When a free-standing (111) film of 5 cation layers cut from cubic P-43m HfO2 (with 4 H2O taken up on each face per 44 Å² cell) is calculated with one-shot HSE06 on r2SCAN+rVV10 orbitals and geometries (remark: not checked against measurements; the film left that phase as it relaxed, and what it became depends on the search; some molecules are loosely bound and turn easily; sensitive to the arrangement of H; the k-mesh can miss a band edge), the ionisation energy (face with the higher vacuum level) is 6.89 eV, the ionisation energy (face with the lower vacuum level) is 6.31 eV, the electron affinity (face with the higher vacuum level) is 1.38 eV, the electron affinity (face with the lower vacuum level) is 0.81 eV and the calculated band gap (counting any surface states) is 5.51 eV.

We ran HSE06 on r2SCAN+rVV10 geometries on an unsupported 6-cation-layer (011) slab cleaved from ferroelectric o-ZrO₂ (Pca21) (polar axis along c, 1×2 supercell, 1 O²⁻ transferred from the negative to the positive surface per 76 Å²) (remark: this method missed its lab check; the k-mesh can miss a band edge) and found that its ionisation energy (from the bulk band edge, polarization's positive face) is 7.06 eV and its ionisation energy (from the bulk band edge, polarization's negative face) is 6.73 eV.